ThGaAl (P-6m2, no. 187) was studied in r2SCAN, where its mean net atomic charge of Th from Bader analysis equals 1.49 e, its mean net atomic charge of Ga from Bader analysis equals -2.12 e and its mean net atomic charge of Al from Bader analysis equals 0.63 e. Within r2SCAN, aktashite (Cu6Hg3As4S12) is found to have a mean net atomic charge of Cu from Bader analysis of 0.55 e, a mean net atomic charge of Hg from Bader analysis of 0.56 e, a mean net atomic charge of As from Bader analysis of 0.76 e and a mean net atomic charge of S from Bader analysis of -0.67 e. Ba5OS4 (I4, no. 79) was studied in r²SCAN+rVV10, where its mean net atomic charge of Ba from Bader analysis equals 1.46 e, its mean net atomic charge of O from Bader analysis equals -1.48 e and its mean net atomic charge of S from Bader analysis equals -1.45 e. Cs2Gd4Cu4S9 (C2/m) was studied in r2SCAN, where its mean net atomic charge of Cs from Bader analysis equals 0.79 e, its mean net atomic charge of Gd from Bader analysis equals 1.90 e, its mean net atomic charge of Cu from Bader analysis equals 0.45 e and its mean net atomic charge of S from Bader analysis equals -1.22 e. La2InSi2 (P4/mbm, no. 127) was studied in r2SCAN, where its mean net atomic charge of La from Bader analysis equals 1.37 e, its mean net atomic charge of In from Bader analysis equals -0.39 e and its mean net atomic charge of Si from Bader analysis equals -1.18 e. Within r2SCAN, Ti3Rh2In3 (P-62m, no. 189) is found to have a mean net atomic charge of Ti from Bader analysis of 1.36 e, a mean net atomic charge of Rh from Bader analysis of -1.56 e and a mean net atomic charge of In from Bader analysis of -0.32 e. Within r2SCAN, Ca2IrAgC (P4/mmm, no. 123) is found to have a mean net atomic charge of Ca from Bader analysis of 1.42 e, a mean net atomic charge of Ir from Bader analysis of -0.65 e, a mean net atomic charge of Ag from Bader analysis of -0.90 e and a mean net atomic charge of C from Bader analysis of -1.28 e. FeCo14Ir (Amm2, no. 38) was studied in r2SCAN, where its mean net atomic charge of Fe from Bader analysis equals 0.44 e, its mean net atomic charge of Co from Bader analysis equals 0.03 e and its mean net atomic charge of Ir from Bader analysis equals -0.90 e. Within r2SCAN, Ag7Ga2 (P-31m, no. 162) is found to have a mean net atomic charge of Ag from Bader analysis of -0.05 e and a mean net atomic charge of Ga from Bader analysis of 0.19 e. Sr3Zn9Ga2 (Immm) was studied in r2SCAN, where its mean net atomic charge of Sr from Bader analysis equals 1.33 e, its mean net atomic charge of Zn from Bader analysis equals -0.36 e and its mean net atomic charge of Ga from Bader analysis equals -0.38 e. BaAu4In4 (P4_2/nmc, no. 137) was studied in r2SCAN, where its mean net atomic charge of Ba from Bader analysis equals 1.40 e, its mean net atomic charge of Au from Bader analysis equals -0.91 e and its mean net atomic charge of In from Bader analysis equals 0.56 e. AuIn5Se8 (C2, no. 5) was studied in r²SCAN+rVV10, where its mean net atomic charge of Au from Bader analysis equals -0.01 e, its mean net atomic charge of In from Bader analysis equals 1.11 e and its mean net atomic charge of Se from Bader analysis equals -0.69 e. YHfTiIr2 (I-4m2, no. 119) was studied in r2SCAN, where its mean net atomic charge of Y from Bader analysis equals 1.77 e, its mean net atomic charge of Hf from Bader analysis equals 1.44 e, its mean net atomic charge of Ti from Bader analysis equals 1.35 e and its mean net atomic charge of Ir from Bader analysis equals -2.28 e. Within r2SCAN, Y2TiGaN (P4/mmm, no. 123) is found to have a mean net atomic charge of Y from Bader analysis of 1.56 e, a mean net atomic charge of Ti from Bader analysis of 0.89 e, a mean net atomic charge of Ga from Bader analysis of -1.97 e and a mean net atomic charge of N from Bader analysis of -2.04 e. MgNi6Zn5 (Immm) was studied in r2SCAN, where its mean net atomic charge of Mg from Bader analysis equals 1.58 e, its mean net atomic charge of Ni from Bader analysis equals -0.39 e and its mean net atomic charge of Zn from Bader analysis equals 0.15 e. C17H19N (P-1) was studied in r²SCAN+rVV10, where its mean net atomic charge of C from Bader analysis equals 0.01 e, its mean net atomic charge of H from Bader analysis equals 0.04 e and its mean net atomic charge of N from Bader analysis equals -1.08 e.